First-principles data

the gas-phase ligand exchange PtCl2(CO)2 + Al(C2H5)3 → Pt(C2H5)Cl(CO)2 + Al(C2H5)2Cl by PW6B95-D3(BJ)//ωB97X-D3(BJ) (remark: not checked against measurements) => H(products) − H(reactants) at 298 K -122.2 kJ mol⁻¹
homogeneous gas reaction in which IrCl3 and Al(C2H5)3 swap ligands to yield Ir(C2H5)Cl2 and Al(C2H5)2Cl by r²SCAN-D4//ωB97X-D3(BJ) (remark: not checked against measurements; a species has a lower, rearranged form; strong spin-orbit coupling is left out) => H(products) − H(reactants) at 298 K -188.6 kJ mol⁻¹
gas-phase reaction Si(CH3)4 + HBr → SiBr(CH3)3 + CH4 by r²SCAN-D4//ωB97X-D3(BJ) => H(products) − H(reactants) at 298 K -112.9 kJ mol⁻¹
the gas-phase protolysis Ti(CH3)2Cp2 + CH3OH → Ti(CH3O)(CH3)2Cp + CpH by r²SCAN-D4//ωB97X-D3(BJ) (remark: the same calculation in ωB97M-V missed its lab check on transition metals' reaction enthalpies) => H(products) − H(reactants) at 298 K -18.3 kJ mol⁻¹
the gas-phase ligand exchange B(CH2CH3)(CH3)2 + Zn(C2H5)2 → B(CH2CH3)2(CH3) + Zn(C2H5)(CH3) by ωB97M-V//ωB97X-D3(BJ) (remark: not checked against measurements) => H(products) − H(reactants) at 298 K -12.9 kJ mol⁻¹, free enthalpy of reaction Δ_rG at 100 °C and 1 bar -12.8 kJ mol⁻¹, free enthalpy of reaction Δ_rG at 200 °C and 1 bar -12.9 kJ mol⁻¹, free enthalpy of reaction Δ_rG at 300 °C and 1 bar -13.0 kJ mol⁻¹, free enthalpy of reaction Δ_rG at 400 °C and 1 bar -13.1 kJ mol⁻¹
protonolysis reaction RuF5 + (CH3)3CNH2 → Ru((CH3)3CNH)F4 + HF in the gas phase by ωB97M-V//ωB97X-D3(BJ) (remark: this method missed its lab check on transition metals' reaction enthalpies) => H(products) − H(reactants) at 298 K -139.4 kJ mol⁻¹, free enthalpy of reaction Δ_rG at 100 °C and 1 bar -123.3 kJ mol⁻¹, free enthalpy of reaction Δ_rG at 200 °C and 1 bar -118.6 kJ mol⁻¹, free enthalpy of reaction Δ_rG at 300 °C and 1 bar -114.1 kJ mol⁻¹, free enthalpy of reaction Δ_rG at 400 °C and 1 bar -109.6 kJ mol⁻¹
gas-phase oxidative addition Rh(EtCp) + PH3 → RhH(EtCp)(PH2) by PW6B95-D3(BJ)//ωB97X-D3(BJ) (remark: the same calculation in ωB97M-V missed its lab check on transition metals' reaction enthalpies) => H(products) − H(reactants) at 298 K -181.1 kJ mol⁻¹
the gas-phase protolysis SiHI(CH3)2 + HI → SiHI2CH3 + CH4 by PBE0-D3(BJ)//ωB97X-D3(BJ) => H(products) − H(reactants) at 298 K -79.5 kJ mol⁻¹
homogeneous gas reaction in which NbBr5 and SiCl4 swap ligands to yield NbBr4Cl and SiBrCl3 by PW6B95-D3(BJ)//ωB97X-D3(BJ) (remark: not checked against measurements) => H(products) − H(reactants) at 298 K 8.4 kJ mol⁻¹
Hf(N(CH3)2)4(g) + HI(g) → Hf(N(CH3)2)3I(g) + HN(CH3)2(g) by ωB97M-V//ωB97X-D3(BJ) (remark: this method missed its lab check on transition metals' reaction enthalpies) => H(products) − H(reactants) at 298 K -109.3 kJ mol⁻¹, free enthalpy of reaction Δ_rG at 100 °C and 1 bar -113.2 kJ mol⁻¹, free enthalpy of reaction Δ_rG at 200 °C and 1 bar -114.8 kJ mol⁻¹, free enthalpy of reaction Δ_rG at 300 °C and 1 bar -116.3 kJ mol⁻¹, free enthalpy of reaction Δ_rG at 400 °C and 1 bar -117.7 kJ mol⁻¹
gas-phase reaction GeH(OCH3)3 + CH3OH → Ge(OCH3)4 + H2 by PBE0-D3(BJ)//ωB97X-D3(BJ) => H(products) − H(reactants) at 298 K -31.2 kJ mol⁻¹
the gas-phase abstraction Al(CH3CH(CH3)O)(CH3)2 + Br → Al(CH3CH(CH2)O)(CH3)2 + HBr by CCSD(T)//ωB97X-D3(BJ) => H(products) − H(reactants) at 298 K 64.6 kJ mol⁻¹